Computed values

Formula & Space group & Functional & Result \\
\hline
Mg$_{2}$In$_{9}$Ga & P4/mmm & PET-OMAD-S (machine-learned potential) & shear modulus (Hill average) 8.11 GPa; Young's modulus (Hill average) 22.89 GPa; elastic constant C11 49.10 GPa; elastic constant C12 38.88 GPa; elastic constant C13 39.94 GPa; elastic constant C33 48.84 GPa \\
ZnCd3Sn4As6Sb2 & P1 & r²SCAN & volume 29.2 Å³ per atom \\